DFT results

Within r2SCAN, orthorhombic K$_{2}$CaTaAs$_{3}$ (Pnma, no. 62) is found to have a volume of 31.1 Å³/atom.